{"compound": "Tl₄SnS₄", "space_group": "P-43m", "method": "PBEsol", "mh* (harmonic average over directions) [m0]": 0.442, "VRH shear modulus G [GPa]": 3.97, "modulus of elasticity (Hill average) [GPa]": 11.39, "elastic stiffness constant C11 [GPa]": 39.44, "elastic stiffness constant C12 [GPa]": 23.92}
{"compound": "Li4AsH", "space_group": "I41/a", "system": "-1.5% uniaxial strain along [001]", "method": "PBEsol", "mh* (harmonic average over directions) [m0]": 1.028, "E_strain [meV atom⁻¹]": 0.631, "longitudinal stress in uniaxial tension (+) or compression (−) [GPa]": -0.914}
{"compound": "ordered Sc₀.₅Al₀.₅N", "space_group": "R-3m", "system": "(11-20) plane strained biaxially by +2%, remaining dimensions unchanged", "method": "TPSS", "mh* (harmonic average over directions) [m0]": 0.461}
{"compound": "ordered Sn₀.₂₅Ge₀.₇₅S₀.₂₅Se₀.₇₅", "space_group": "Pm", "system": "-1.5% [001] uniaxial strain", "method": "rev-vdW-DF2", "mh* (harmonic average over directions) [m0]": 0.320, "E_strain [meV atom⁻¹]": 0.960, "longitudinal stress in uniaxial tension (+) or compression (−) [GPa]": -0.821}
{"compound": "Rb2NaAgTi2O6", "space_group": "C2", "method": "r2SCAN", "remark": "doubtful", "mh* (harmonic average over directions) [m0]": 5.183}
{"compound": "B3 aluminium phosphide", "system": "under biaxial strain of +1.6% in the (110) plane", "method": "GLLB-SC", "mh* (harmonic average over directions) [m0]": 0.389}
{"compound": "InGaN2", "space_group": "P3m1", "system": "+1.2% shear strain between [0001] and [1-100]", "method": "PW91", "mh* (harmonic average over directions) [m0]": 0.168}
{"compound": "InSbCl₃I₃", "space_group": "P3", "system": "using the BiSbCl₃I₃ cell parameters", "method": "r²SCAN+D3(BJ)", "remark": "doubtful", "mh* (harmonic average over directions) [m0]": 2.315}